Computed values

compound; symmetry; functional; result; measured
rhombohedral ordered MgAl₀.₅Ga₁.₅O₄; R3̄m; r2SCAN; "lattice constant a 5.870 Å; lattice constant c 14.26 Å; density 4.833 g/cm³; mean distance to the nearest neighbour 1.948 Å"; -
tetragonal AlPt; P4/mmm; r2SCAN; "lattice constant a 3.091 Å; lattice constant c 3.019 Å; density 12.79 g/cm³; mean distance to the nearest neighbour 2.656 Å; mean distance from Al to its 12 nearest neighbours 2.789 Å"; AlPt (P213): density = 12.8 g/cm³ (X-ray)